First-principles data

Sc3Zn4Si4 (scandium zinc silicide) (Immm), -1.2% strain applied along the [010] axis / DFT-PBEsol / calculated band gap 0.00 eV